LiAgCuTe2 (C2/m) / DFT (PBEsol) / average nearest-neighbor distance at the 6-coordinate Te site: 2.765 Å